Simulation summary

1. Fe₄YP₂ in No. 136: r2SCAN formation enthalpy -0.65 eV/atom
2. CoAsTe in Pbca: r2SCAN crystallographic density Dx 7.90 g/cm3, ΔE vs. competing phases 1 meV atom⁻¹, cohesive energy 3.51 eV/atom
3. CaBeCO₃F₂ in No. 28: r2SCAN crystallographic density Dx 2.40 g/cm3, cohesive energy 5.82 eV/atom
4. Ba₂Na₂OTe₂ in No. 139: r2SCAN+rVV10 crystallographic density Dx 4.73 g/cm3, cohesive energy 3.97 eV/atom
5. Mg₂LiRbF₆ in No. 162: r2SCAN net spin moment 0.00 μB/atom
6. HgGd₃B in No. 221: r2SCAN max. atomic moment 7.06 Bohr magnetons, spontaneous magnetization 2.07 T, abs((N_↑ − N_↓)/(N_↑ + N_↓)) at EF 63 %, energy of the lowest non-ferromagnetic order relative to the ferromagnetic state 34 meV per magnetic atom
7. PdMgLiSb in No. 216: HSE06 calculated energy gap 0.00 eV
8. Hg₂SiTe₄ in No. 121: r2SCAN+rVV10 exfoliation energy (E_exf) 21.6 meV/Å²
9. Ti₃S₂Br₆ in No. 164: r2SCAN+rVV10 crystallographic density Dx 4.24 g/cm3, ΔE vs. competing phases 24 meV atom⁻¹, cohesive energy 4.15 eV/atom, N(EF) 0.19 per eV per atom
10. WVMg₂O₆ in No. 1: r2SCAN+U calculated minimum direct band gap 1.09 eV
11. NaNb2Se4 in Pnnm: r2SCAN+rVV10 calculated energy gap 0.00 eV
12. Pt₂NpSi₂ in No. 129: r2SCAN mean atomic volume 17.5 Å3/atom
13. CrLi₂N₂ in No. 115: r2SCAN mean atomic volume 9.2 Å3/atom
14. Be₂Ir in No. 189: r2SCAN formation enthalpy -0.57 eV/atom
15. NiRb₂Br₆ in No. 11: r2SCAN+rVV10 net spin moment 0.00 μB/atom
16. ZrOs2Si2 in I4/mmm: r2SCAN net spin moment 0.00 μB/atom